Calculated properties

1. hexagonal In2CaP2 (space group P63/mmc), (11-20)-oriented surface, 6.0 Å thin film: r2SCAN+D4 work function 4.26 eV
2. tetragonal Si3C2Ge (space group I-4m2), (100)-oriented surface, 4.9 Å thin film: DFT-PBE work function 5.09 eV
3. tetragonal NbP (space group I41md), (110)-oriented surface, 4.7 Å thin film: DFT-PBEsol work function 4.70 eV
4. rhombohedral Ge2SiC (space group R3m), (11-20)-oriented surface, 5.3 Å thin film: DFT-PBEsol work function 4.78 eV
5. face-centered cubic Ag, (001)-oriented surface, 10.4 Å thin film: DFT-PBE work function 4.28 eV [measured: work function 4.64 eV (fcc, single crystal, (001) face)]
6. orthorhombic NbTiO4 (space group Cmmm), (010)-oriented surface, 6.8 Å thin film: WC work function 4.26 eV
7. cubic Fe3Pd (space group Fm-3m), (110)-oriented surface, 8.3 Å thin film: DFT-PBEsol work function 4.84 eV
8. hexagonal Sn2CuAu (space group P-6m2), (11-20)-oriented surface, 4.2 Å thin film: DFT-PBEsol work function 4.44 eV
9. orthorhombic VTiO4 (space group Cmmm), (100)-oriented surface, 9.7 Å thin film: DFT-PBEsol work function 5.93 eV
10. MoWSi4, slab model of the (100) surface, film thickness ca. 8 Å, Miller indices {001} referred to the underlying tetragonal lattice: WC work function 4.59 eV
11. rhombohedral Ti2Cl3Br3 (space group R3), two-dimensional (2D) nanosheet, 2L: r2SCAN+rVV10 (remark: doubtful: the run may have ended in a false, metastable or unconverged electronic or spin state) work function 5.41 eV
12. omega-Hf, (0001)-oriented surface, 13.1 Å thin film: DFT-PBE work function 3.20 eV [measured: Hf (P63/mmc): work function 3.53 eV (thermionic)]
13. orthorhombic Mo3TiCN (space group Imm2), (100)-oriented surface, 4.3 Å thin film: DFT-PBE work function 3.83 eV
14. orthorhombic Mo2W3 (space group Fmmm), (010)-oriented surface, 6.7 Å thin film: DFT-PBEsol work function 4.90 eV
15. tetragonal FeS (space group P4/nmm), two-dimensional (2D) nanosheet, 3L: MS2 (remark: doubtful) work function 4.87 eV
16. B2 AlSc (space group Pm-3m), (110)-oriented surface, 11.8 Å thin film: DFT-PBEsol work function 3.83 eV
17. tetragonal NiPtCoRu (space group P4mm), (110)-oriented surface, 7.4 Å thin film: DFT-r2SCAN (remark: doubtful) work function 4.98 eV
18. tetragonal Ti2CO2 (space group I-4m2), (100)-oriented surface, 6.5 Å thin film: DFT-PBEsol work function 3.69 eV
19. monoclinic WNbSi4 (space group C2/m), (100)-oriented surface, 16.0 Å thin film: DFT-r2SCAN work function 4.36 eV
20. L10 FeNi (space group P4/mmm), (101)-oriented surface, 10.3 Å thin film: revPBE work function 4.74 eV
21. TiSe2, Bi atom occupying a Ti lattice site in a sheet, dopant: Bi, 8.33%: DFT-PBEsol work function 5.43 eV
22. Sc2Ta2GaAs (space group F222), (110) surface, 9.1 Å film: DFT-PBE work function 3.72 eV
23. tetragonal CuO (space group P42/mmc), (101)-oriented surface, 7.6 Å thin film: DFT-PBEsol work function 5.44 eV [measured: CuO (C2/c): work function 5.34 eV (photoelectric threshold of semiconductor, surface possibly not fully clean)]
24. orthorhombic PtGe2 (space group Pnnm), (010)-oriented surface, 12.6 Å thin film: DFT-PBE work function 4.55 eV